{"compound": "Ta5Nb3Se4", "space_group": "I4mm", "method": "rVV10", "V/N [Å3/atom]": 19.7}
{"compound": "tetragonal TiNbAu", "space_group": "P4/nmm, no. 129", "system": "pressure: 4 GPa", "method": "r²SCAN", "V/N [Å3/atom]": 16.8}
{"compound": "cubic ScZrRh2", "space_group": "Fm-3m, no. 225", "method": "SG4", "remark": "without LO-TO splitting", "highest phonon wavenumber at q = 0 (without LO–TO splitting) [cm⁻¹]": 248}
{"compound": "tetragonal BaTeSe2", "space_group": "P4mm, no. 99", "method": "WC", "remark": "without LO-TO splitting", "highest phonon wavenumber at q = 0 (without LO–TO splitting) [cm⁻¹]": 143}
{"compound": "tetragonal EuAg2Zn2", "space_group": "I4/mmm, no. 139", "system": "in the CaAg2Zn2 lattice", "method": "r²SCAN", "magnetization M [μ_B/atom]": 1.45}
{"compound": "rhombohedral Sr2PtZn", "space_group": "R3m, no. 160", "method": "OFR2", "average DOS within approximately ±0.2 eV of the Fermi level [states/eV per atom]": 0.578, "mean Fermi velocity ⟨v_F⟩ [10⁵ m/s]": 4.925}
{"compound": "cubic ScTiMn4", "space_group": "F-43m, no. 216", "method": "r²SCAN", "remark": "doubtful", "magnetization M [μ_B/atom]": 0.58}
{"compound": "cubic AlAsO4", "space_group": "F-43m, no. 216", "method": "PBEsol", "remark": "doubtful", "hole effective mass (harmonic mean over directions) [mₑ]": 1.765}
{"compound": "trigonal SrV2PdSe8", "space_group": "P-3, no. 147", "method": "vdW-DF-cx", "enthalpy of formation [eV/atom]": -0.62}
{"compound": "rhombohedral Al3B2As5", "space_group": "R3m, no. 160", "system": "(10-10) in-plane biaxial strain of +2.4%", "method": "r2SCANh", "calculated smallest direct gap [eV]": 1.158, "strain energy [meV/atom]": 13.91, "half-trace of the in-plane stress tensor (compression negative) [GPa]": 4.708}
{"compound": "K2Li2ThO4", "space_group": "C2/m", "system": "-1.5% biaxial strain in the (001) plane", "method": "r²SCAN", "frequency of the lowest Γ-point optical mode (negative values denote imaginary frequencies) [cm⁻¹]": 86.48, "average high-frequency dielectric constant": 3.061, "long-wavelength index of refraction (isotropic average)": 1.750}
{"compound": "hexagonal NaBeAs", "space_group": "P-6m2, no. 187", "method": "HLE16", "hole effective mass (harmonic mean over directions) [mₑ]": 0.719}
{"compound": "spinel Fe2PbO4", "method": "r²SCAN", "remark": "not the ground state", "magnetization M [μ_B/atom]": 1.41}
{"compound": "MgCdZn4Se2Te4", "space_group": "C222", "method": "LDA", "V/N [Å3/atom]": 27.2}
{"compound": "tetragonal W5Mo", "space_group": "P4/mmm, no. 123", "system": "in the Nb5Mo lattice", "method": "r²SCAN", "frequency of the lowest Γ-point optical mode (negative values denote imaginary frequencies) [cm⁻¹]": 80.56}
{"compound": "tetragonal ordered ZnSe0.4Te0.6", "space_group": "I-4m2, no. 119", "method": "PBEsol", "elastic constant C13 [GPa]": 44.26, "elastic constant C33 [GPa]": 75.84, "elastic constant C44 [GPa]": 34.04, "VRH Poisson's ratio": 0.300, "aggregate compressional wave velocity V_P [km s⁻¹]": 3.988, "transverse sound velocity v_t of the polycrystalline aggregate [km s⁻¹]": 2.132}
{"compound": "SnGeSe4", "space_group": "C2/m", "system": "-0.75% biaxial strain in the (100) plane", "method": "BEEF-vdW", "frequency of the lowest Γ-point optical mode (negative values denote imaginary frequencies) [cm⁻¹]": 67.61}
{"compound": "tetragonal Sc2CuAuC", "space_group": "P4/mmm, no. 123", "system": "pressure: 4 GPa", "method": "PET-OMat-S (machine-learned potential)", "V/N [Å3/atom]": 15.4}
{"compound": "hexagonal VMo3N4", "space_group": "P-6m2, no. 187", "method": "PET-OMat-S (machine-learned potential)", "K_0 [GPa]": 349}
{"compound": "monoclinic Sc4Zr3TiIn4", "space_group": "C2/m, no. 12", "method": "r²SCAN", "V/N [Å3/atom]": 22.3}
{"compound": "trigonal Co2AlGe2", "space_group": "P-3m1, no. 164", "method": "vdW-DF2", "enthalpy of formation [eV/atom]": -0.13}
{"compound": "monoclinic KNa2POS3", "space_group": "Cm, no. 8", "system": "pressure: 1.5 GPa", "method": "HSE06", "calculated bandgap [eV]": 4.35}
{"compound": "monoclinic AlB3P4", "space_group": "Cm, no. 8", "system": "(010) in-plane biaxial strain of -0.8%", "method": "GFN1-xTB (tight binding)", "V/N [Å3/atom]": 14.1}
{"compound": "orthorhombic Sr2CdBi2", "space_group": "Cmc2_1, no. 36", "system": "in the Sr2CdSb2 lattice", "method": "r²SCAN", "remark": "without LO-TO splitting", "highest phonon wavenumber at q = 0 (without LO–TO splitting) [cm⁻¹]": 151}
{"compound": "monoclinic ordered SrAl0.5In1.5", "space_group": "Cm, no. 8", "method": "MACE-MPA-0 (machine-learned potential)", "K_0 [GPa]": 35}
{"compound": "double perovskite La2FeCoO6", "space_group": "R-3, no. 148", "method": "r²SCAN", "maximum local spin moment [μB]": 3.880}
{"compound": "hexagonal Ti2InC", "space_group": "P6_3/mmc, no. 194", "system": "under uniaxial strain of -2.25% in the [0001] direction, other dimensions fixed", "method": "HSE06", "calculated bandgap [eV]": 0.00, "expt.": "unstrained Ti2InC (P63/mmc): band gap 0 eV (a metal, no gap)"}
{"compound": "Cu3Au-type Pt3Sn", "method": "WC", "frequency of the lowest Γ-point optical mode (negative values denote imaginary frequencies) [cm⁻¹]": 92.62}
{"compound": "FeCo2In4", "space_group": "I4/mmm", "method": "HISS", "average DOS within approximately ±0.4 eV of the Fermi level [states/eV per atom]": 0.260, "degree of spin polarisation around E_F [%]": -0.34, "maximum local spin moment [μB]": 2.984}
{"compound": "cubic Mg3SnO", "space_group": "Pm-3m, no. 221", "method": "PBEsol", "frequency of the lowest Γ-point optical mode (negative values denote imaginary frequencies) [cm⁻¹]": 156.1}
{"compound": "rhombohedral SbB4P3As2", "space_group": "R3m, no. 160", "system": "pressure: 6 GPa", "method": "GFN1-xTB (tight binding)", "V/N [Å3/atom]": 13.6}
{"compound": "trigonal CsGaAsH", "space_group": "P3m1, no. 156", "method": "PBEsol", "V/N [Å3/atom]": 23.8}